(100) MgLaPd2Al surface (P4/nmm), slab thickness = 8.5 Å; PBEsol; work function 3.7 eV
Na6P2SbSe7 (Cm), dopants close together; HSE06 (remark: doubtful: it includes the strain energy of another functional's geometry); interaction energy of the pair (negative for attraction) -1.366 eV
La2ZnPtO6 (P21/c), (010) surface, 8.6 Å film; HISS; ionization potential 6.8 eV
ordered Ba0.5Sr0.5Mg2 (F-43m), neutral missing Sr atom, vs. pure elements, 24 atoms/cell; PET-MAD-S 1.6 (machine-learned potential); formation energy 1.6 eV
Ti2CoPd (P4/mmm); PBEsol (remark: without LO-TO splitting); highest zone-center phonon frequency 280 cm⁻¹
ZrGeO4 (I4_1/a), Ga replacing Zr, sublattice concentration 1/8; LDA (remark: doubtful: it includes the strain energy of another functional's geometry); substitution energy 8.6 eV
CaLa2Cu3 (P4/mmm), (110) surface, 10.0 Å film; HSE06; computed band gap 0.0 eV
Ca2CoC2N2 (C2/c); PBEsol (remark: doubtful: it relaxed to a cell whose proportions differ from the given one's by over 8%); density of states within about 0.4 eV of the Fermi level 0.293 states/eV per atom
Ti6CSb (R-3), As substituting for Sb, 1 in 4; SevenNet-0 (machine-learned potential); substitution energy -0.4 eV
TaZn3 (P-6m2); r²SCAN; lattice constant a 2.845 Å; lattice constant c 8.838 Å; density 10.11 g/cm³; mean distance to the nearest neighbour 2.711 Å; mean distance from Ta to its 12 nearest neighbours 2.843 Å
SrIrRh2Ga4 (R-3m), (10-10) surface, 4.8 Å film; PET-MAD-S 1.6 (machine-learned potential) (remark: doubtful: the cells may differ in a second way, such as a distortion that only some of them made, so their differences needn't come from the stated change); surface energy 1.5 J/m²
Ba2PtCuSb2 (P-6m2), Ge replacing Sb (next to 3 Pt), sublattice concentration 1/8; r²SCAN; lattice constant a 4.537 Å; lattice constant c 9.812 Å; mean distance from the doped site to its 3 nearest neighbours 2.448 Å; change in volume per atom -1.671 %
(001) HgSe surface (Pmmn), slab thickness = 19.2 Å; PBEsol; mean distance to the nearest neighbour 2.598 Å; distance between the film's outermost nuclei 15.07 Å; shortest distance between two atoms 2.452 Å
Na3H2I (Immm), (100) surface, 8.6 Å film; HISS; ionization potential 5.8 eV
Nb3V8Mo (P3m1), Ta substituting for Nb (next to 4 Nb and 12 V), 1 in 9; r²SCAN; density of states within about 0.4 eV of the Fermi level 0.824 states/eV per atom
Ta7V6 (R-3m); PBEsol; lowest optical phonon at the zone centre (negative if imaginary) 65.35 cm⁻¹